Within ωB97M-V//r²SCAN+rVV10, the reaction O-[C3H9Si]* + Si(OH)(OtBu)3 → O-Si(OtBu)3* + [C3H9Si]OH (Si(OH)(OtBu)3 = tris(tert-butoxy)(hydroxy)silane) at a full inhibitor layer of (dimethylamino)trimethylsilane (bound by SiMe3(NMe2) + H* → SiC3H9* + C2H7N; 2.8 per nm²) on amorphous SiO2 surface bearing 4.1 OH groups per nm² (cell footprint 1.45 nm²) (remark: not checked against measurements; from a constrained structure, not a true saddle; one patch of a glass that a learned potential made; the slab has a lower form) is found to have an energy of the transition state with respect to the separated reactants of 2.52 eV and an E_a from the adsorbed state of 3.35 eV.
Within transition-state theory on r²SCAN+rVV10, WCl5 adsorbed on a full inhibitor layer of butanethiol (bound by BuSH → C4H9S* + ½ H2; 6.1 per nm²) on clean (110) surface of tungsten (lateral cell area 1.48 nm², under 10 Pa of gas) (remark: not checked against measurements; the adsorbed precursor is ionized, so this holds only at about one per cell; with estimated vibrations) is found to have a log10 θ_eq of the intact molecule at 400 °C, neglecting reactions of -5.2.
Within optB88-vdW//r²SCAN+rVV10, the reaction Hf(NEtMe)4 → Hf(NEtMe)3* + NEtMe* (Hf(NEtMe)4 = tetrakis(ethylmethylamido)hafnium) on Ru(0001) with 1 ML of H in fcc hollow sites (cell footprint 1.01 nm²) (remark: r2SCAN+rVV10 missed its lab check on barriers; a lower path may exist; crowded by its periodic images) is found to have an E_a from the adsorbed state of 1.34 eV and an energy of the transition state with respect to the separated reactants of -0.09 eV.
Mo(CO)6 adsorbed on a full inhibitor layer of butylphosphonic acid (bound by BuPO3H2 → PC4H10O3* + ½ H2; 5.6 per nm²) on bare TiN(100) (1.78 nm² cell) was studied in transition-state theory on optB88-vdW//r²SCAN+rVV10 (remark: not checked against measurements; with estimated vibrations), where its lg(k_des/s⁻¹), molecular desorption, T = 150 °C equals 12.8.
Bis(cyclopentadienyl)dimethylhafnium adsorbed on a full inhibitor layer of 3-hexyne (bound by hexyne → C6H9* + ½ H2; 2.7 per nm²) on bare Cu(111) (1.48 nm² cell) was studied in transition-state theory on optB88-vdW//r²SCAN+rVV10 (remark: not checked against measurements; with estimated vibrations), where its lg(k_des/s⁻¹), molecular desorption, T = 150 °C equals 10.3, its lg(k_des/s⁻¹), molecular desorption, T = 250 °C equals 11.7 and its lg(k_des/s⁻¹), molecular desorption, T = 350 °C equals 12.7.
The reaction [O]* + MoOF4 → F* + [O]MoOF3* at a full inhibitor layer of acetic acid (bound by AcOH → C2H3O* + O* + ½ H2; 3.9 per nm²) on clean (110) surface of molybdenum (lateral cell area 1.54 nm², under 10 Pa of gas) was studied in transition-state theory on r²SCAN+rVV10 (remark: not checked against measurements; with estimated vibrations), where its log10 of the forward rate per site in s⁻¹ at 400 °C, ignoring the reverse reaction equals 4.2.
The reaction N-H* + Ru(EtCp)2 → N-Ru(EtCp)* + EtCpH (Ru(EtCp)2 = bis(ethylcyclopentadienyl)ruthenium) on aminated m-HfO2(001) (3.8 μ-NH2 and 3.8 μ-OH per nm²) (lateral cell area 1.06 nm², under 10 Pa of gas) was studied in transition-state theory on r²SCAN+rVV10 (remark: this method missed its lab check on sticking probabilities; crowded by its periodic images; the slab has a lower form; with estimated vibrations), where its log10 of the prefactor of the reaction from the adsorbed state in s⁻¹ at 250 °C equals 13.1 and its log10 k_fwd (k_fwd in s⁻¹, adsorbed reactant) at 250 °C equals -10.3.
The reaction O-H* + MoO2Cl2 → O-MoO2Cl* + HCl at a full inhibitor layer of pyridine (bound by pyridine → C5H4N* + H*; 2.0 per nm²) on amorphous MoO3 with 4.1 OH per nm² (a model of molybdenum's native oxide) (1.46 nm² cell) was studied in rev-vdW-DF2//r²SCAN+rVV10 (remark: not checked against measurements; from a constrained structure, not a true saddle; its electronic state is in doubt; one patch of a glass that a learned potential made), where its energy of the transition state with respect to the separated reactants equals -0.90 eV and its transition-state destabilization by the inhibitor (positive if raised), inhibited minus uninhibited surface at their respective best sites equals -1.06 eV.
The reaction Hf(NMe2)4 → C8H23HfN4* + H* (by C-H scission, on the surface's metal atoms; Hf(NMe2)4 = tetrakis(dimethylamido)hafnium) at a full inhibitor layer of bis(dimethylamino)dimethylsilane (bound by SiMe2(NMe2)2 → SiC4H12N* + C2H6N*; 1.3 per nm²), less one molecule per cell, on bare cubic TaN(100), distorted (lateral cell area 1.54 nm², under 10 Pa of gas) was studied in transition-state theory on r²SCAN+rVV10 (remark: not checked against measurements; its electronic state is in doubt; the ideal slab's distortion is peculiar to this cell; with estimated vibrations), where its log10 of the probability of reaction per gas-surface collision at 250 °C equals 0.0.
Within transition-state theory on r²SCAN+rVV10, tetrakis(dimethylamido)hafnium adsorbed on a full inhibitor layer of 3-hexyne (bound by hexyne + H* → C6H11*; 2.7 per nm²) on amorphous WO3 with 4.1 OH per nm² (a model of tungsten's native oxide) (1.46 nm² cell, gas at 10 Pa) (remark: not checked against measurements; a structure isn't fully relaxed; one patch of a glass that a learned potential made; with estimated vibrations) is found to have a log10 θ_eq of the intact molecule at 250 °C, neglecting reactions of -8.9.
The reaction O-H* + SiMe2Cl2 → O-SiMe2Cl* + HCl (SiMe2Cl2 = dichlorodimethylsilane) on amorphous Al2O3 with 7.2 OH per nm² (1.11 nm² cell, gas at 10 Pa) was studied in transition-state theory on ωB97M-V//r²SCAN+rVV10 (remark: r2SCAN+rVV10 missed its lab check on sticking probabilities; a lower path may exist; an adduct forms first, over the path's highest saddle; one patch of a glass that a learned potential made; the slab has a lower form), where its log10 of the probability of reaction per gas-surface collision at 250 °C equals -3.4.
The reaction Ru(cymene)(chd·H)* + H2 → Ru(chd·H)(H2)* + cymene (with further changes of bonds) on Si(100)-(2×1), with one H on each dimer atom, carrying the product of Si-H* + Ru(cymene)(chd) → Si-Ru(cymene)(chd·H)* (lateral cell area 1.18 nm², under 10 Pa of gas) was studied in transition-state theory on HSE06-D3(BJ)//r²SCAN+rVV10 (remark: not checked against measurements; a lower path may exist; other bonds change too; the precursor's own reaction is doubtful; with estimated vibrations), where its log10(net TOF / s⁻¹) at 150 °C, without competing reactions equals -10.1, its log10(net TOF / s⁻¹) at 250 °C, without competing reactions equals -7.4, its log10(net TOF / s⁻¹) at 350 °C, without competing reactions equals -5.5 and its log10(net TOF / s⁻¹) at 450 °C, without competing reactions equals -4.2.
The reaction Hf(NMe2)4 → C8H23HfN4* + H* (by C-H scission; Hf(NMe2)4 = tetrakis(dimethylamido)hafnium) at a full inhibitor layer of (dimethylamino)trimethylsilane (bound by SiMe3(NMe2) → SiC5H14N* + ½ H2; 1.9 per nm²) on clean (111) surface of iridium (lateral cell area 1.59 nm², under 10 Pa of gas) was studied in transition-state theory on rev-vdW-DF2//r²SCAN+rVV10 (remark: not checked against measurements; assumes that the H is carried off; with estimated vibrations), where its log10(net TOF / s⁻¹) at 150 °C, without competing reactions equals -13.5, its log10(net TOF / s⁻¹) at 250 °C, without competing reactions equals -12.4 and its log10(net TOF / s⁻¹) at 350 °C, without competing reactions equals -11.6.
Within r²SCAN+rVV10, the reaction Ru(tmm)(CO)3 → C7H5O3Ru* + H* (by C-H scission, and then H2O leaves to the gas; Ru(tmm)(CO)3 = tricarbonyl(trimethylenemethane)ruthenium) at a full inhibitor layer of aniline (bound by aniline + OH* → C6H6N* + H2O; 3.6 per nm²) on OH-terminated wz-CoO(0001), 5.7 bridge-bonded OH per nm², a model for cobalt's native oxide (cell footprint 1.40 nm²) (remark: not checked against measurements; from a constrained structure, not a true saddle) is found to have an energy of the transition state with respect to the separated reactants of 1.21 eV, an E_a from the adsorbed state of 1.90 eV and a transition-state destabilization by the inhibitor (positive if raised), inhibited minus uninhibited surface at their respective best sites of 0.98 eV.
Bis(cyclopentadienyl)dihydridomolybdenum adsorbed on a full inhibitor layer of acetic acid (bound by AcOH + NH2* → C2H3O2* + NH3; 4.3 per nm²), less one molecule per cell, on amorphous Si3N4 with 4.3 NH2 and 4.3 NH per nm² (1.16 nm² cell) was studied in ωB97M-V//r²SCAN+rVV10 (remark: not checked against measurements; one patch of a glass that a learned potential made; the slab has a lower form), where its adsorption energy of the intact molecule, negative when bound equals -1.01 eV.